Computed values

With PBEsol + Landauer transport, we obtain for the L12 Al3Sc Σ5 (210)[001] symmetric tilt boundary with Ru replacing Al (with 0.89 solute atoms per square nanometre) (remark: the same calculation in r2SCAN missed its lab check on pure metals' clean boundaries; may not be converged) a specific resistance added to the clean boundary's of 0.63 fΩ m², a specific resistance of 2.11 fΩ m², a mean electron reflection probability of 54.9 % and a Landauer conductance per area of 0.2608 ×10¹⁵ S/m².
Calculations on interstitial Mo in monoclinic HfO2 [P21/c] (charge +3, spin 1/2, about C1 symmetry, nucleus: O with 1 Mo at 2.03 Å and 3 Hf at 2.14 to 2.22 Å, 2.03 Å from the atom with the most spin) with HSE06 hybrid DFT yield a principal ¹⁷O hyperfine value (smallest in size) of 2.49 MHz, a principal ¹⁷O hyperfine value (middle in size) of 5.64 MHz, a principal ¹⁷O hyperfine value (largest in size) of -12.5 MHz and a core-polarization part of the isotropic ¹⁷O hyperfine coupling of 2.57 MHz.
With HSE06 on r2SCAN geometries, we obtain for a Zn atom (bonded to 4 O and 1 H; to 4 O without the defect; 2.01 Å from the defect) at interstitial H (charge -1; as H on metal; nearest metals Ga at 1.6 Å, Zn at 2.0 Å, Ga at 2.8 Å, In at 3.0 Å and Ga at 3.3 Å) in non-crystalline InGaZnO4 (remark: such values missed their lab check; a learned potential made the glass; usually not the lowest form at this charge; includes a lasting rearrangement of the glass) a quadrupole coupling C_Q of ⁶⁷Zn of -28.7 MHz.
Calculations on Si at the Ru(0001)/bcc Ta(110) coincidence interface (1 solute per 0.76 nm², 6:5 surface unit cell match, twist angle 19.5°, Ta strain 0.2% and -1.8%) with r2SCAN meta-GGA (remark: this method missed its lab check; an idealized interface, with no sites tried inside the Ta; the conductor would break within itself first) yield a Rice-Wang change in the work of separation per solute atom (negative if embrittling) (solute on the Ru fracture surface) of -0.68 eV and a change in the work of separation per area (solute on the Ru fracture surface) of -0.14 J/m².
Calculations on a free-standing (011) film of 8 cation layers cut from polar orthorhombic (Pca21) ZrO2 (polar axis c, with 1 × (F⁻ added on the positive face and O replaced by F on the negative face) per 38 Å² cell) with one-shot HSE06 on r2SCAN+rVV10 orbitals and geometries (remark: not checked against measurements; rough, as the bare film leaves this phase) yield an energy change from the bare film (per pair of charges put on the faces, taking up HF and giving off H2O, negative if favorable) of -1.667 eV.
Calculations on tetragonal MoSi2 [I4/mmm] (C11b structure, uniaxial tension along [100], all other stress components relaxed) with r2SCAN meta-GGA (remark: not checked against measurements; approximate; only a few wavevectors were tested) yield a true stress at the first instability (by a soft phonon) of 38.8 GPa and an engineering tensile strain at the first instability of 14.7 %.
Calculations on interstitial N at an asymmetric Σ75 (3 -4 0)/(2 -11 10) GB in fcc Cu, 52.2° (stability rank 3 (of 90 sites, from the most stable down) by ML interatomic potential, 1.04 solute atoms per nm² of area) with DFT (PBEsol) (remark: not checked against measurements; may depend on the cell's size) yield a segregation energy from its most stable site in bulk Cu (negative if bound) of -0.70 eV.
Calculations on a surface Si atom (bonded to H and 3 Si, and to B of the adsorbate; 0.5 Å below the adsorbate-free surface's top heavy atom) beside intact adsorbed BH3 on bare Si(100), with buckled dimers (p(2×2)) (coverage 0.85 per nm²) with HSE06 ΔSCF on r2SCAN+rVV10 geometries (remark: its lab check passed, but had no case like this; partly dissociated, with a bond stretched by over 18%) yield a core-level Si 2p3/2 binding energy (from the vacuum level of the adsorbate-free surface, calibrated to one measured line) of 104.69 eV and a core-level Si 2p3/2 binding-energy shift (relative to the substrate's own line) of 0.40 eV.